First-principles data

Cs2CeNp3O12 (R-3m)
functional: r2SCAN
formation energy: -3.0 eV per atom

Li3Ni(AsO4)(CO3) (P2_1/m, No. 11)
functional: r²SCAN+U
formation energy: -1.8 eV per atom

SrMg11Ag (C2/m, No. 12)
functional: r2SCAN
formation energy: -0.1 eV per atom

ordered Cs1.5Li0.5MgCl4 (P-3m1, No. 164)
functional: r²SCAN+rVV10
formation energy: -2.3 eV per atom

Ca2MgN (R-3m, No. 166)
functional: r2SCAN
formation energy: -0.6 eV per atom

FrPb(CO3)F (P-6m2, No. 187)
functional: r2SCAN
formation energy: -1.9 eV per atom

Sr3Ag4In4 (Immm, No. 71)
functional: r2SCAN
formation energy: -0.4 eV per atom

AgCu3Pd4O12 (Im-3, No. 204)
functional: r2SCAN
formation energy: -0.5 eV per atom

Fr3CaMn2F9 (P-3m1)
functional: r²SCAN+U
formation energy: -3.2 eV per atom

DyRu4B4 (I4_1/acd, No. 142)
functional: r2SCAN
formation energy: -0.5 eV per atom

WPdPt4 (Pmmm, No. 47)
functional: r2SCAN
formation energy: -0.2 eV per atom

Nb2W6Mo3 (C2/m, No. 12)
functional: r2SCAN
formation energy: 0.0 eV per atom

Ca2AuSb (Fm-3m)
functional: r²SCAN+rVV10
formation energy: -1.0 eV per atom

CaAu3Bi (Cmcm, No. 63)
functional: r2SCAN
formation energy: -0.4 eV per atom

Ra3SrPo4 (Cmmm, No. 65)
functional: r²SCAN+rVV10
formation energy: -1.7 eV per atom

KCuCl2 (R-3m)
functional: r²SCAN+rVV10
formation energy: -1.4 eV per atom

SrCuGaAl (R3m, No. 160)
functional: r2SCAN
formation energy: -0.3 eV per atom

V6CoSi (Pm-3)
functional: r2SCAN
formation energy: -0.3 eV per atom

LuBe13 (Fm-3c, No. 226)
functional: r2SCAN
formation energy: -0.2 eV per atom

Sc4MgGe4 (Pnma, No. 62)
functional: r2SCAN
formation energy: -0.8 eV per atom

C16H13BrO2 (P2_1, No. 4)
functional: r²SCAN+rVV10
formation energy: -0.1 eV per atom

Ag3TaF8 (C222, No. 21)
functional: r²SCAN+rVV10
formation energy: -2.2 eV per atom

Yb2FeSbO7 (Imma, No. 74)
functional: r²SCAN+U
formation energy: -2.6 eV per atom

TaAu3Po4 (P-43m, No. 215)
functional: r²SCAN+rVV10
formation energy: 0.0 eV per atom

Ca3Au8Sn (R3m)
functional: r2SCAN
formation energy: -0.5 eV per atom

Fe13O15 (P-1, No. 2)
functional: r²SCAN+U
formation energy: -1.5 eV per atom

Ti (Fmmm)
functional: r2SCAN
formation energy: 0.1 eV per atom

TaAl5 (P6322)
functional: r2SCAN
formation energy: -0.2 eV per atom

CaAuAl4 (Cmcm, No. 63)
functional: r2SCAN
formation energy: -0.4 eV per atom

Cs5AsS4Br2 (Amm2)
functional: r²SCAN+rVV10
formation energy: -1.3 eV per atom

Ba5PtN (C2/c, No. 15)
functional: r2SCAN
formation energy: -0.5 eV per atom

CaLa (P-3m1)
functional: r2SCAN
formation energy: 0.0 eV per atom